Calculated properties

V_O–2H complex near the o-HfO₂(100)/a-SiO₂ interface, d = 0.7 Å from interface 1, in the o-HfO₂ region by r²SCAN (remark: one site in one model; a metastable level in HSE06; the same calculation in HSE06 missed its lab check) -> transition level above valence band of orthorhombic HfO2 (+2/+1) 4.22 eV, transition level above valence band of orthorhombic HfO2 (+1/0) 2.80 eV